Calculated properties

## CH2NH* dissociation into CH2* and NH* on the Al/Co-terminated CoAl(110) surface
harmonic transition-state theory on rev-vdW-DF2 results
remark: this method missed its lab check on barriers
log10 of the forward rate constant in s⁻¹ at 200 °C: 2.4
log10 of the forward rate constant in s⁻¹ at 300 °C: 4.3
log10 of the forward rate constant in s⁻¹ at 400 °C: 5.7
300 °C reverse rate constant per site at unit coverages, log10(k/s⁻¹): 1.6
log10 of the reactive sticking coefficient at 300 °C: 0.0

## isolated system of one neutral chlorine atom and one neutral gallium atom, lowest electronic state found, positive if the Ga end is positive
scalar-relativistic r2SCAN results
dipole moment at a separation of 0.2 Å: 0.17 D
dipole moment at a separation of 0.25 Å: -5.72 D
dipole moment at a separation of 0.3 Å: -5.65 D
dipole moment at a separation of 0.35 Å: -5.85 D
dipole moment at a separation of 0.4 Å: -2.39 D
dipole moment at a separation of 0.45 Å: -3.42 D

## Si3H8* → SiH3SiH2* + SiH3* over the Si-terminated (011) facet of RhSi (MnP-type structure, b < a < c)
optB88-vdW//rev-vdW-DF2 results
remark: the same calculation in rev-vdW-DF2 missed its lab check; it probably has a faster way to split; only an estimate, as no saddle converged
activation energy from the adsorbed reactant: 0.72 eV
ETS relative to the gas-phase reactant: -0.16 eV

## boron adatom at the silicon-terminated (112) face of tetragonal WSi2
optB88-vdW//rev-vdW-DF2 results
remark: the same calculation in rev-vdW-DF2 missed its lab check; an adsorbed atom has sunk below the surface
formation energy with BH3(g) and H2(g) as reference states: -0.37 eV

## otherwise hydrogen-covered silicon (110) surface, reaction SiH2Cl2(g) → SiHCl2* + H* (dissociative adsorption; SiHCl2 goes to the Ge atom and H to the Si atom) at two bonded surface atoms (bare Si and bare Ge), 1.25 nm² cell
HSE06-D3(BJ)//r2SCAN+rVV10 with a CCSD(T) cluster correction results
remark: not checked against measurements
adsorption energy prior to reaction, negative for binding: -0.43 eV
reaction energy from separated reactants to product: -2.26 eV

## amorphous Al2O3 with 7.2 F per nm², reaction Al* + 3 F* + 3 CH3OH(g) → Al vacancy + Al(OCH3)3(g) + 3 HF(g) at a top Al atom (originally bonded to 2 O and 2 F), 1.11 nm² cell
HSE06-D3(BJ)//r2SCAN+rVV10 results
remark: r2SCAN+rVV10 missed its lab check on which materials etch; one patch of a glass that a learned potential made; the surface is metastable, as it has a lower form
ΔE_rxn per atom removed (overall reaction): 4.68 eV

## isolated system of one neutral rubidium atom and one neutral iridium atom, lowest electronic state found, head-on collision, by centre-of-mass energy
scalar-relativistic CCSD(T) results
remark: not checked against measurements
classical turning point at 300 eV: 0.945 Å
classical turning point at 1000 eV: 0.702 Å
classical turning point at 3000 eV: 0.515 Å

## hcp Ru, substitutional manganese (MnRu)
DFT-PBEsol results
remark: this method missed its lab check
trace of the relaxation volume tensor: -2.5 Å3
strain derivative of the formation energy under tensile biaxial strain in the (001) plane: 77 meV/%
∂E_form/∂ε for [100] uniaxial loading with free lateral relaxation, tensile strain positive: 28 meV/%

## a shorted capacitor of polar (Pca21) Hf0.5Zr0.5O2 (001) between W(110) electrodes, 8 cation planes thick, ordered alloy, bcc W strained to fit the film, abrupt single-domain model, polarization counted from cubic fluorite, with Nb in place of all the outermost cations and 1/2 O added for each outermost cation at its top interface
RPBE on r2SCAN+rVV10 geometries results
remark: not checked against measurements; such voltages were far off in lab checks, mostly with the wrong sign
Vbi at D = 0 (top electron barrier minus bottom): -0.09 V

## a-SiO2 surface terminated by 4.1 Si-CH3 nm⁻², reaction BuSH → SBu* + H* (by S-H scission, opening one of the surface's Si-O bonds; BuSH = butanethiol), 1.45 nm² cell
r2SCAN+rVV10 results
remark: one patch of a glass that a learned potential made; the slab may have a lower form
dTS(H–O) of the bond formed in the reaction: 1.23 Å
dTS(S–Si) of the bond formed in the reaction: 2.35 Å
dTS(S–H) of the bond cleaved in the reaction: 1.60 Å
dTS(O–Si) of the bond cleaved in the reaction: 1.84 Å
lower limit on the imaginary-mode wavenumber at the TS: 962 cm⁻¹
ZPE correction to ETS (reference: separated reactants): -0.04 eV

## gas-phase dissociative electron attachment e⁻ + ZnMe(iBu) → Zn(iBu) + CH3⁻
B2GP-PLYP-D3(BJ)//ωB97X-D3(BJ) results
remark: not checked against measurements
thermodynamic threshold (T = 0 K): 3.07 eV

## Al8Mo3 [C2/m], 0.2 at.% excess Al, cell with β = 101°
RPBE + dilute-defect thermodynamics results
remark: the same calculation in r2SCAN missed its lab check on diffusion in compounds; a lower path may exist
effective activation energy for diffusion via Mo vacancies along the b axis at 300 °C (formation + migration): 3.72 eV
effective activation energy for diffusion along b via the Al antisite-vacancy pair at 300 °C (formation + migration): 3.68 eV
effective activation energy for diffusion along b via the Mo antisite-vacancy pair at 300 °C (formation + migration): 6.44 eV
effective diffusion activation energy parallel to b at 300 °C, divacancy mechanism, including formation and migration terms: 4.89 eV
apparent activation energy for b-axis diffusion at 300 °C, Mo interstitial mechanism, formation plus migration: 7.11 eV

## SiHCl3 on CsCl-structured RuSi(110), mixed Ru/Si termination
detailed balance with unit sticking on rev-vdW-DF2 results
remark: this method missed its lab check on binding energies; some starts fell apart, so it may be short-lived
log10(k_des/s⁻¹) at 200 °C: 12.4
log10(k_des/s⁻¹) at 300 °C: 13.0
log10(k_des/s⁻¹) at 400 °C: 13.3

## TiRu [Pm-3m], vacancy-mediated aluminum diffusion, on Ru's site, paired with a vacancy of Ru
PBEsol on r2SCAN geometries results
remark: not checked against measurements; a structure wasn't relaxed in its final electronic state; an upper bound; activation energies built on it missed their lab check
activation energy for migration in three dimensions: 4.20 eV
highest transition-state energy among the impurity hops, referenced to the ground-state impurity–vacancy complex: 2.41 eV

## cuprite (Cu2O), copper divacancy (VCu–VCu), in its lowest form at each charge
DFT-HSE06 results
remark: not checked against measurements
relaxation volume in charge state 0: -13.6 Å3

## gaseous CrOF2, name: difluorooxochromium
ωB97M-V//ωB97X-D3(BJ) results
remark: not checked against measurements; the double hybrid and the other functionals disagree; spin-contaminated
anion vertical electron detachment energy (VEDE): 2.96 eV

## breaking of the silicon-silicon bond in SiH2(SiH3)-SiH3 (a molecular model of silicon) by the HF2⁻ ion in water, 3 further explicit waters, etchant at 1 mol/L, associative path
ωB97M-V/C-PCM//B3LYP-D4 results
remark: this method missed its lab check
Gibbs free energy of the product complex relative to the separated reactants at 25 °C: -58.7 kJ mol⁻¹

## amorphous InGaZnO4, O atom (bonded to 1 In and 2 Ga at 1.84 to 2.16 Å), defect-free, quenched sample 2
DFT-r2SCAN results
remark: such values missed their lab check; a learned potential made the glass
C_Q (e²qQ/h) of ¹⁷O: 4.86 MHz
asymmetry ηQ of the quadrupole coupling tensor: 0.29

## NbBr5(g) + 13/12 Si3H8(g) → NbSi2(s) + 5/4 SiBr4(g) + 13/3 H2(g)
CCSD(T) with measured sublimation enthalpies and rev-vdW-DF2's formation energy of the solid results
reaction enthalpy ΔH at T = 298 K: -3.49 eV

## bcc Nb Σ57 (558)[1-10] symmetric tilt grain boundary
DFT-r2SCAN results
remark: not checked against measurements; may depend on the cell's size
interfacial work of separation: 4.28 J/m²

## the gas-phase silylation MoOCl4 + Si2H6 → MoO(SiH3)Cl3 + SiH3Cl
ωB97X-D3(BJ) results
length of the reacting Mo–Cl bond in the first reactant: 2.27 Å
Mayer bond index for the Mo-Cl bond that reacts in the first reactant: 1.09
Hirshfeld charge q_Mo in reactant 1: 0.82 e
silicon-silicon internuclear separation in the reacting bond of the second reactant: 2.33 Å
Mayer bond order for the Si-Si bond of the second reactant that undergoes reaction: 0.95
Hirshfeld charge of the reacting Si atom in the second reactant: 0.2 e

## gaseous SnH, name: tin monohydride
binary-encounter-Bethe (BEB) theory on Hartree-Fock orbitals with an ωB97M-V threshold results
remark: not checked against measurements
total ionisation cross section σ_ion for 50 eV electrons: 5.85 Å²
total ionisation cross section σ_ion for 70 eV electrons: 5.44 Å²
total ionisation cross section σ_ion for 100 eV electrons: 4.75 Å²
total ionisation cross section σ_ion for 200 eV electrons: 3.25 Å²
total ionisation cross section σ_ion for 500 eV electrons: 1.70 Å²
total ionisation cross section σ_ion for 1000 eV electrons: 0.986 Å²

## zincblende BN, tungsten substitutional on boron (WB), neutral, 1 unpaired electron
DFT-r2SCAN results
W-N bond length (2 nearest N atoms): 1.87 Å
d(W–N) for the 3rd–4th nearest N atoms: 1.94 Å

## gas-phase ion-pair formation e⁻ + TaCl(OMe) → Ta(OMe)⁺ + Cl⁻ + e⁻
PBE0-D3(BJ)//ωB97X-D3(BJ) results
remark: not checked against measurements; a ground state's spin is unsure
thermodynamic threshold (T = 0 K): 8.24 eV